Computed values

crystal & symmetry & functional & minimum first-shell distance around Li [Å] & distance from lithium to the furthest atom in its first coordination sphere [Å] \\
\hline
CsLiH$_4$SO$_5$ & Cm, monoclinic & PBE & 1.953 & 1.996 \\
Li$_5$HfP$_3$ & C2/c, monoclinic & PBE & 2.517 & 3.119 \\
Li$_4$Mg & C2/m, monoclinic & PBEsol & 2.787 & 3.740 \\
LiScAs$_2$O$_7$ & C2, monoclinic & PBEsol & 2.084 & 2.167 \\
LiScTe4 & P21/c & PBEsol & 2.874 & 2.943 \\